First-principles data

formula & system & functional & remark & core-level O 1s binding energy (from the vacuum level of the adsorbate-free surface, calibrated to one measured line) [eV] & core-level O 1s binding-energy shift (relative to the substrate's own line) [eV] & initial-state part of the O 1s shift (relative to the substrate's own line) [eV] & final-state (screening) part of the O 1s shift (relative to the substrate's own line) [eV] \\
\hline
non-crystalline HfO$_{2}$ carrying 6.7 OH per nm² of surface & surface O atom (bonded to Hf, and to Zr of the adsorbate; level with the adsorbate-free surface's top heavy atom) beside the adsorbed product of the step O-H* + ZrCl4 → O-ZrCl3* + HCl, adsorption density 0.84 nm⁻² & r2SCAN ΔSCF on r2SCAN+rVV10 geometries & its lab check passed, but had no case like this; one small patch, and a learned potential made the glass; the product may have lower forms & 534.73 & 0.39 & 0.21 & 0.18 \\